First-principles data

Task: estimate the HSE06 ΔSCF on r2SCAN+rVV10 geometries result for an N atom (in CuH3N2; bonded to 2 H and N; donating an H bond to O) of the adsorbed product of the step O-Cu(hfac)* + N2H4 → O-Cu(NHNH2)* + Hhfac (earlier: Cu(hfac)2 binds at O-H and loses hfac as Hhfac) on SiO2(101) (α-cristobalite, single SiOH: 4.9 nm⁻²) (adsorbate coverage of 0.61 per nm²) (remark: its lab check passed, but had no case like this; the product may have lower forms).
Answer: core-level N 1s binding energy (from the vacuum level of the adsorbate-free surface, calibrated to one measured line) 406.42 eV

Q: What does r2SCAN+rVV10 on rev-vdW-DF2 geometries give for an ordered monolayer of the thiol C6HF5S (R-SH → RS* + ½ H2, R = pentafluorophenyl) on bare NiAl(110) (3.46 molecules per nm², 2 per cell) (remark: this kind of calculation missed its lab check; such changes were mostly too negative)?
A: The change in work function on coating is 0.11 eV.

Task: estimate the r2SCAN on HSE06 geometries result for a complex of a hydrogen interstitial and an oxygen-on-arsenic substitution (H_i–O_As) in zinc-blende GaAs (charge +1, spin 1/2, about Cs symmetry, nucleus: Ga with 4 As at 2.45 Å, 3.93 Å from the atom with the most spin, mean of 2 alike) (remark: this charge is never the stable one).
Answer: net spin on the atom (in its Voronoi cell) 0.022 electrons

Task: estimate the transition-state theory with Eckart tunneling on r2SCAN-D4//ωB97X-D3(BJ) result for gas-phase ligand exchange between WOCl4 and Ga(CH3)3 to form WO(CH3)Cl3 and Ga(CH3)2Cl (remark: not checked against measurements; one step's saddle wasn't found in DFT; overstated, as the saddle lies below the reactants).
Answer: log10 of the rate constant in cm³ molecule⁻¹ s⁻¹ (100 °C, high-pressure limit) -16.3, log10 of the rate constant in cm³ molecule⁻¹ s⁻¹ (200 °C, high-pressure limit) -16.1, log10 of the rate constant in cm³ molecule⁻¹ s⁻¹ (300 °C, high-pressure limit) -15.9 and log10 of the rate constant in cm³ molecule⁻¹ s⁻¹ (400 °C, high-pressure limit) -15.7

Q: What does HSE06-D3(BJ)//r2SCAN+rVV10 give for the etch step (*N)2(*NH)SiF + HF(g) + H2O(g) → (*N)2SiF2···*NH2 + H2O(g) (HF adding across the Si-N back bond (to *NH), with H2O as the proton's relay; biaxially strained by -2%) on β-Si3N4(0001) with 6.0 NH2 and 6.0 NH per nm² (1.44 nm² cell) (remark: other bonds change too)?
A: The theoretical gap of the thin slab with its surface states (after the step, with any gaseous product gone) is 4.26 eV, the highest occupied level of the slab (after the step, with any gaseous product gone, relative to vacuum) is -5.03 eV and the lowest unoccupied level of the slab (after the step, with any gaseous product gone, relative to vacuum) is -0.76 eV.

Task: estimate the PBE0-D3(BJ)//ωB97X-D3(BJ) result for the product complex of the gas-phase reaction Ti(N(CH3)2)4 + SiH3NHSiH3 → Ti(N(SiH3)2)(N(CH3)2)3 + HN(CH3)2 (singlet; second reactant: a molecular model of an imide bridge; surface modeled: silicon nitride) (remark: not checked against measurements).
Answer: enthalpy at 298 K relative to the separated reactants -59.6 kJ/mol

Q: What does rev-vdW-DF2 give for the Hf(NH)F2 + H → Hf(NH)F + HF reaction with all species adsorbed on Hf/N-terminated HfN(100) (remark: this method missed its lab check; freeing the products takes more than this barrier; a lower minimum lies just before the saddle; a reactant or product has no intact minimum)?
A: The activation barrier from the separately adsorbed reactants is 2.69 eV.

Q: What does optB88-vdW//rev-vdW-DF2 give for the Rh(111) surface step CH3CH2OH(a) → CH3CH2O(a) + H(a) (1.9 MeCp/nm² preadsorbed) (slab area 1.57 × 10⁻¹⁴ cm² per cell) (remark: the same calculation in rev-vdW-DF2 missed its lab check on clean surfaces' barriers; any barrier to entering the layer is left out)?
A: The energy of the transition state relative to the gas-phase reactant is -0.10 eV.

Q: What does ωB97M-V//ωB97X-D3(BJ) give for gaseous MoCl(NCMe)2⁻ (anion of: bis(acetonitrile)chloromolybdenum)?
A: The ground-state spin multiplicity is 1.

Task: estimate the r2SCAN ΔSCF on r2SCAN+rVV10 geometries result for a Ti atom (in C9H21O3Ti; bonded to 3 O, and to N of the surface) of the adsorbed product of the step N-H* + Ti(OiPr)4 → N-Ti(OiPr)3* + iPrOH on TiN(111) with NH adsorbed at 100% of the lattice positions that the next N atoms would occupy (adsorbate coverage of 1.08 per nm²) (remark: its lab check passed, but had no case like this; an idealized termination; the product may have lower forms; less sure for a transition metal in a compound).
Answer: core-level Ti 2p3/2 binding-energy shift (relative to the substrate's own line) 1.39 eV, initial-state part of the Ti 2p3/2 shift (relative to the substrate's own line) 0.87 eV and final-state (screening) part of the Ti 2p3/2 shift (relative to the substrate's own line) 0.52 eV

Task: estimate the r2SCAN result for a Zn atom (neighbours O at 2.01, 2.01, 2.01 and 2.01 Å; nearest metal Zn at 2.72 Å; 6.38 Å from the defect) at an O vacancy holding one H (charge 0; as H on metal; the missing O was bonded to 2 Ga and 1 Zn; nearest metals Ga at 1.8 Å, Ga at 1.9 Å, Zn at 3.3 Å, Ga at 3.3 Å and Ga at 3.3 Å) in gallium zinc oxide (amorphous, 2 Ga per 1 Zn) (remark: not checked against measurements; a learned potential made the glass; the structure isn't a minimum in HSE06; it may ionize in a larger cell; the isotropic part lacks core polarization; this form is never the stable one in HSE06).
Answer: isotropic ⁶⁷Zn hyperfine coupling 26.8 MHz, principal ⁶⁷Zn hyperfine value (smallest in size) 26.3 MHz, principal ⁶⁷Zn hyperfine value (middle in size) 26.5 MHz and principal ⁶⁷Zn hyperfine value (largest in size) 27.7 MHz

Q: What does r2SCAN with semicore states give for an O atom (bonded to 4 In at 2.11 to 2.18 Å) (the higher in coupling of 2 such) in indium gallium oxide (amorphous, 2 In per 1 Ga) (defect-free, melt-quenched sample 5) (remark: such values missed their lab check; a learned potential made the glass)?
A: The quadrupole coupling C_Q of ¹⁷O is 2.70 MHz.